Simulation summary

1. Mo$_4$S$_3$Se$_3$Te$_2$ (P3m1): rVV10 volume 21.3 A^3/atom
2. TaNbAu$_3$ (Cmcm): DFT (PBEsol) volume 17.0 A^3/atom
3. GeSi$_8$C (R3m): vdW-DF3-opt2 volume 18.6 A^3/atom
4. CuAu-ordered GaAlAs2 (P-4m2), -2.25% biaxial strain in the (100) plane: PET-OMat-S (machine-learned potential) volume 22.9 A^3/atom